| Crystal | Symmetry | System | Method | Remark | Result |
|---|---|---|---|---|---|
| B1 P2 Ti6 | No. 189 | neutral H at an interstitial site (H(i)), supercell of 27 atoms | GGA-PBEsol | - | density of states within about 0.4 eV of the Fermi energy 0.491 states/eV per atom |
| nickel monoaluminide | No. 164 | neutral Al-on-Ni antisite defect (Al(Ni)) (next to 3 Al and 9 Ni), supercell of 54 atoms | r²SCAN | - | density of states within about 0.4 eV of the Fermi energy 0.745 states/eV per atom; electron spin polarization in an energy window around E_F -37.81 %; highest spin magnetic moment among all atomic sites 0.838 μ_B |
| C4 Nb2 Ta1 V1 | No. 166 | substitutional N on the C site (N(C)) (next to 3 Nb and 3 Ta), sublattice concentration 1/16 | r²SCAN | - | substitution energy E_sub -1.0 eV |
| Co4 Ge6 Zr1 | No. 121 | - | SevenNet-l3i5 (machine-learned potential) | - | heat of formation -0.3 eV atom⁻¹ |
| Hf1 Pt1 Te8 Zr2 | No. 156 | - | rVV10 | - | density of states within about 0.4 eV of the Fermi energy 0.302 states/eV per atom |
| Au4 Cu5 Ni1 | No. 123 | - | EAM (force field) | - | Hill-averaged shear modulus G_H 32.00 GPa; Hill Young's modulus E_H 88.35 GPa; single-crystal elastic constant C11 177.3 GPa; single-crystal elastic constant C12 89.82 GPa; single-crystal elastic constant C13 116.3 GPa; single-crystal elastic constant C33 123.4 GPa |
| cesium metavanadate | No. 57 | (010) facet, 18.2 Å thick film | r²SCAN | - | nearest-neighbor distance averaged over all atoms 1.973 angstrom; slab thickness between the outermost nuclei 17.15 angstrom; shortest interatomic distance d_min 1.635 angstrom |
| As1 Pt1 Sr1 | No. 187 | (11-20) facet, 10.6 Å thick film | GGA-PBEsol | - | density of states within about 0.2 eV of the Fermi energy 0.466 states/eV per atom |
| As1 Co2 Cu2 Lu2 P3 | No. 5 | - | r²SCAN | - | density of states within about 0.4 eV of the Fermi energy 0.342 states/eV per atom; energy of mixing ΔE_mix (reference states: LuCuCoP2 and LuCuCoAs2, both in space group I-4m2) 5.250 meV/atom |
| LaNiRhSn2 | P4/nmm | (100) surface, 4.4 Å film | GGA-PBEsol | - | vacuum work function 3.7 eV |
| Ba4Ta2O9 | P63/m | P substituting for O (4-fold site), 1 in 18 | HSEsol | - | theoretical largest energy gap near the Fermi level 2.029 eV; theoretical E_LUMO − E_HOMO 1.331 eV; total spin moment per cell 1 μ_B |
| Ir1 Si1 Sr1 | No. 198 | - | GGA-PBEsol | - | volume per atom 22 Å³/atom |
| Fr2 Nb1 Rb1 Te4 | No. 121 | (100) facet, 9.2 Å thick film | HSEsol | doubtful: the cells may differ in a second way, such as a distortion that only some of them made, so their differences needn't come from the stated change | theoretical lowest direct bandgap 1.925 eV |
| Rb2AgCrCl6 | P1 | - | HLE17 | - | total spin moment per cell 8.993 μ_B; highest spin magnetic moment among all atomic sites 3.234 μ_B |
| Ag3 F2 Se1 | No. 71 | (010) facet, 7.7 Å thick film | HSE | doubtful: it includes the strain energy of another functional's geometry | E_surf 0.2 J m-2 |
| Y2AuCuSi2 | P-6m2 | (11-20) surface, 4.2 Å film | GGA-PBEsol | - | E_surf 1.5 J m-2 |